Simulation summary

crystal  symmetry  theory  remark  result
ordered RbIn2I0.5Cl0.5Br2  Cmmm  PBEsol  -  hole mass (harmonic mean over directions) 0.427 m_e; highest zone-centre vibration of the computed cell 138.6 cm⁻¹
C3BrN  P2_1/m  r²SCAN+D3(BJ)  -  hole mass (harmonic mean over directions) 1.448 m_e
Sr3La3P3Te2Se  Cm  PBEsol  -  hole mass (harmonic mean over directions) 0.463 m_e; shear modulus (Hill average) 32.44 GPa; Young's modulus (Hill average) 80.98 GPa; highest zone-centre vibration of the computed cell 246.6 cm⁻¹; energy of mixing from SrLaPSe and SrLaPTe in the R3m structure 8.368 meV/atom; Poisson's ratio (Hill average) 0.248
YAgF4  P4/mmm  LDA  doubtful  hole mass (harmonic mean over directions) 8.217 m_e
lithium yttrium platinum silicide LiYPtSi  F-43m  PBEsol  -  hole mass (harmonic mean over directions) 0.294 m_e; shear modulus (Hill average) 38.45 GPa; Young's modulus (Hill average) 103.9 GPa; elastic constant C11 166.7 GPa; elastic constant C12 91.18 GPa
ordered Hg0.6Zn0.4S  Imm2  PBEsol  doubtful: the gap is so narrow that the bands may be inverted  hole mass (harmonic mean over directions) 0.103 m_e
ordered Ba0.25Sr0.75S  P4/mmm  LDA  -  hole mass (harmonic mean over directions) 0.478 m_e; shear modulus (Hill average) 33.60 GPa; Young's modulus (Hill average) 84.01 GPa; elastic constant C11 97.91 GPa; elastic constant C12 51.19 GPa
BTeF  P3m1  LDA  doubtful  hole mass (harmonic mean over directions) 0.267 m_e